DFT results

MoPd₁₂Ga₃ (P4/mmm, tetragonal) by DFT (r2SCAN) => shortest Pd–Ga bond length 2.66 Å, shortest Mo–Pd bond length 2.72 Å, closest Pd–Pd contact distance 2.72 Å